Simulation summary

crystal & symmetry & system & theory & remark & result \\
\hline
α-cristobalite SiO2(101) with 4.9 single silanols per nm² & - & etch step (*O)3Si(OH) + FNO(g) → (*O)3SiF + OH(NO)(g) (FNO replacing OH), 1.63 nm² cell & r²SCAN+rVV10 & this method missed its lab check on barriers; a lower path may exist & E$_{a}$ from the adsorbed state 0.64 eV; apparent activation barrier relative to the separated reactants 0.14 eV; reverse barrier from the adsorbed products 0.96 eV; highest overall barrier between any state and a later state, with the desorption step counted 0.64 eV \\
diamond cubic silicon & Fd-3m & N–As defect pair (N$_{i}$–As$_{Si}$), in its lowest form at each charge & HSE06 & the pair may not be bound & lowest principal value of the defect elastic dipole, q = +2, Fermi energy at the valence-band maximum (expansion positive) -7.5 eV; P$_{2}$ (principal elastic dipole components ordered P$_{1}$ ≤ P$_{2}$ ≤ P$_{3}$, positive = expansive), q = +2, E$_{F}$ = E$_{VBM}$ 7.4 eV; highest principal component of the elastic dipole tensor, P$_{max}$ (charge state +2, Fermi level at the valence band maximum, positive for expansion of the host) 15.2 eV \\
wurtzite polymorph of AlN with As substituting for 4.17 of every 100 anions & - & stress-free, Al48N46As2 cell, single domain & PBEsol & not checked against measurements & C11 354 GPa; C12 132 GPa; C13 99 GPa; C33 348 GPa; C44 103 GPa \\
Heusler ScPd$_{2}$In & - & r2SCAN structure & r²SCAN + Boltzmann transport with a constant mean free path & this method missed its lab check; the lattice has imaginary phonons at 295 K in one or more functionals & apparent carrier concentration from the magnitude of the mean Hall coefficient at 295 K 6.27 ×10²² cm⁻³; μ$_{H}$(295 K) per nm of mean free path 0.998 cm² V⁻¹ s⁻¹ \\
c-boron nitride & - & H in an interstitial position & HSE06 & not checked against measurements & highest stable charge q 1 e; minimum stable charge state -1 e \\
the gas-phase reaction As(iPr)3 → AsH(iPr)2 + propene & - & - & PBE0-D3(BJ) & not checked against measurements & enthalpy change of the reaction at 298 K 97.4 kJ/mol; reaction entropy at 298 K and 1 bar 187 J/(mol K) \\
clean wurtzite ZnO(10-10) surface & - & reaction WF6 → WF5* + F* (dissociative adsorption), 1.34 nm² cell & ωB97M-V//r²SCAN+rVV10 & not checked against measurements & adsorption energy before reaction (negative if bound) -2.26 eV; reaction energy relative to the separated reactants -2.02 eV \\
otherwise clean Si(001)-2×1 with one Ge atom in the nearest like top site not bonded to the site & - & reaction H* + H* → H2(g) (recombinative desorption) at neighbouring atoms of two dimers in one row (Si-H and Si-H), 2.36 nm² cell & transition-state theory on rev-vdW-DF2//r²SCAN+rVV10 & r2SCAN+rVV10 missed its lab check on barriers; a bare dimer is flat rather than buckled in some state & base-10 logarithm of the barrier-crossing rate constant in s⁻¹ at 400 °C -0.7; base-10 logarithm of the barrier-crossing rate constant in s⁻¹ at 600 °C 2.7; base-10 logarithm of the barrier-crossing rate constant in s⁻¹ at 800 °C 4.8; base-10 logarithm of the barrier-crossing rate constant in s⁻¹ at 1000 °C 6.3 \\